Computed values

[rev-vdW-DF2] reaction N2H4* → 2 NH2* on Rh(111) precovered with 1.9 (MeCp) per nm², 1.57 nm² surface supercell: breaking N–N bond length in the transition state = 1.93 Å, imaginary frequency of the transition state (magnitude, rigid slab) = 299 cm-1, q_ads(TS), net Bader charge = -0.09 e, zero-point energy correction to the forward activation energy = -0.11 eV